HSE06 predicts that Sn2SiS6 (#72) has a calculated energy band gap of 2.70 eV. DD-RSH-CAM with spin-orbit coupling predicts that BaTi4O9 (Pmmn) has a calculated energy band gap of 5.61 eV. Measurements on it find a band gap of 3.7 eV.